Calculated properties

Compound, Space group, Case, Functional, Remark, Result
FeMn5, "Cmmm, No. 65", -, DFT (PBEsol), doubtful, lowest optical phonon at the zone centre (negative if imaginary) 162.0 cm⁻¹
CuIr4Ta3, "Pmmm, No. 47", -, DFT (r2SCAN), -, lowest optical phonon at the zone centre (negative if imaginary) 69.45 cm⁻¹
Nb2Sc5O12, "C2/m, No. 12", "-1.5% biaxial strain in the (100) plane, other dimensions held", DFT (PBEsol), -, lowest optical phonon at the zone centre (negative if imaginary) 87.60 cm⁻¹
CaSe3, "Pc, No. 7", -, DFT (PBEsol), -, lowest optical phonon at the zone centre (negative if imaginary) 44.61 cm⁻¹
YCo3B2, P6/mmm, at 20 GPa, PET-OMat-S (machine-learned potential), -, lowest optical phonon at the zone centre (negative if imaginary) 173.2 cm⁻¹
purple plague (Al2Au), "Fm-3m, No. 225", -1.2% biaxial strain in the (001) plane, EAM (force field), -, lowest optical phonon at the zone centre (negative if imaginary) 158.0 cm⁻¹
In4Ni, "Pm-3m, No. 221", -, DFT (PBEsol), -, lowest optical phonon at the zone centre (negative if imaginary) 39.51 cm⁻¹
ZnBe3S2Se2, "R3m, No. 160", "-4.5% biaxial strain in the (0001) plane, other dimensions held", DFT (r2SCAN), -, lowest optical phonon at the zone centre (negative if imaginary) 58.07 cm⁻¹; mean electronic relative permittivity 5.624; long-wavelength refractive index (mean over directions) 2.372; birefringence (extraordinary less ordinary index) 0.055
Ga2InTe2, "R3m, No. 160", -, hybrid DFT (HSE06), -, lowest optical phonon at the zone centre (negative if imaginary) 56.43 cm⁻¹
InCsH4, "F-43m, No. 216", -, DFT (PBEsol), -, lowest optical phonon at the zone centre (negative if imaginary) 63.35 cm⁻¹; mean electronic relative permittivity 2.961; long-wavelength refractive index (mean over directions) 1.721; birefringence (extraordinary less ordinary index) 0.000
RbBa2TaO5, Immm, on the lattice of RbSr2TaO5, DFT (r2SCAN), -, lowest optical phonon at the zone centre (negative if imaginary) 81.47 cm⁻¹; mean electronic relative permittivity 3.994; long-wavelength refractive index (mean over directions) 1.998
In3BN2P2, "P-4m2, No. 115", "+1.5% biaxial strain in the (001) plane, other dimensions held", PET-OMAD-S (machine-learned potential), -, lowest optical phonon at the zone centre (negative if imaginary) 74.33 cm⁻¹
CsRb3Sr2Ca2As4, Fmm2, -, DFT (r2SCAN), -, lowest optical phonon at the zone centre (negative if imaginary) 29.68 cm⁻¹; mean electronic relative permittivity 5.321; long-wavelength refractive index (mean over directions) 2.307
In3MgO, "Pm-3m, No. 221", on the lattice of MgY3O, DFT (PBEsol), -, lowest optical phonon at the zone centre (negative if imaginary) -102.4 cm⁻¹
AuCuRb2O4, "Amm2, No. 38", -, hybrid DFT (HSE06), -, lowest optical phonon at the zone centre (negative if imaginary) 56.52 cm⁻¹
Ga2AlInTeSe3, "Cm, No. 8", -0.8% biaxial strain in the (100) plane, HSE06+D3(BJ), -, lowest optical phonon at the zone centre (negative if imaginary) 47.59 cm⁻¹
InLaLi2O4, "I-42m, No. 121", -, hybrid DFT (HSE06), -, lowest optical phonon at the zone centre (negative if imaginary) 151.3 cm⁻¹
SnMgCl6, "R-3, No. 148", -, DFT (PBEsol), -, lowest optical phonon at the zone centre (negative if imaginary) 84.82 cm⁻¹
Al2CO, "I-42d, No. 122", -, MACE-MPA-0 (machine-learned potential), -, lowest optical phonon at the zone centre (negative if imaginary) 245.9 cm⁻¹
W2Si, "I4/mcm, No. 140", -, DFT (PBEsol), -, lowest optical phonon at the zone centre (negative if imaginary) 111.1 cm⁻¹
AlCuTi, "Imma, No. 74", -, MACE-MPA-0 (machine-learned potential), -, lowest optical phonon at the zone centre (negative if imaginary) 88.06 cm⁻¹
ordered Si0.25Ge0.75, "R3m, No. 160", -3% biaxial strain in the (0001) plane, Tersoff (force field), -, lowest optical phonon at the zone centre (negative if imaginary) 84.07 cm⁻¹
Ga5InSb6, "P3m1, No. 156", "-3% biaxial strain in the (10-10) plane, other dimensions held", PET-OMat-S (machine-learned potential), -, lowest optical phonon at the zone centre (negative if imaginary) 22.96 cm⁻¹
Mg4IrPdLa2, "Amm2, No. 38", on the lattice of La2PdIrIn4, DFT (r2SCAN), -, lowest optical phonon at the zone centre (negative if imaginary) 60.10 cm⁻¹